When LaTiSnO6 [I-4] is calculated with SCAN, the DOS within ~0.4 eV of EF is 0.663 states/eV per atom.